Simulation summary

At the r2SCAN meta-GGA level, the C interstitial near the SiO$_2$/4H-SiC(1$\bar{1}$00) interface (0.1 Å into the amorphous SiO2 from interface 1, bonded to 1 C + 1 O + 1 Si at charge +2, bonded to 1 C + 3 Si at charge -2) (remark: one site in one model; shallow levels aren't counted; includes a wider rearrangement of the stack) shows a most stable defect charge state at the valence-band edge of 4H-SiC of 2 e and a lowest-formation-energy charge state at the 4H-SiC conduction band minimum of -1 e.